DFT results

zircon (ZrSiO4), molybdenum atom occupying a silicon lattice site by r2SCAN meta-GGA => shortest Mo–O bond length, q = +2 1.74 Å, Mo dopant offset from the lattice site at q = +2 0.00 Å, shortest Mo–O bond length, q = +1 1.79 Å, Mo dopant offset from the lattice site at q = +1 0.00 Å, shortest Mo–O bond length, q = 0 1.85 Å, Mo dopant offset from the lattice site at q = 0 0.00 Å